Os/Ru(0001) under +1.6% strain at 35 °C and 10 Pa by RPBE → minimum energy change for swapping with a second-layer atom -0.17 eV, E_act for OH + H 0.80 eV
Ag3Pd/Ag(111), 400 °C, 100 Pa by RPBE → minimum energy change for swapping with a second-layer atom -0.19 eV, energy barrier for O + H 0.69 eV